Computed values

Calculations on GdZrO4 (C2/m) with r²SCAN+rVV10 yield a total magnetic moment per atom of 0.0 μB per atom.